At the HSE06 + Boltzmann transport with a constant mean free path level, RhTe (P63/mmc) (r2SCAN structure) (remark: not checked against measurements) shows an orbital contribution to the transverse MR ratio (3-axis avg., B·λ = 100 T·nm) of 1.5 %, an orbital contribution to the transverse MR ratio (3-axis avg., B·λ = 1000 T·nm) of 36 %, a longitudinal Lorentz-force magnetoresistance Δρ/ρ_0 (three-axis mean, B × mean free path = 100 T nm) of 0.66 % and a longitudinal Lorentz-force magnetoresistance Δρ/ρ_0 (three-axis mean, B × mean free path = 1000 T nm) of 15 %.